Simulation summary

1. SrMg30CoO32 (space group P4/mmm): r²SCAN+U opposite-spin valence band edge below the VBM 0.33 eV, opposite-spin conduction band edge above the CBM 0.82 eV
2. C22H22N4NiO4 (space group P-1): r²SCAN+rVV10 opposite-spin valence band edge below the VBM 0.34 eV, opposite-spin conduction band edge above the CBM 0.03 eV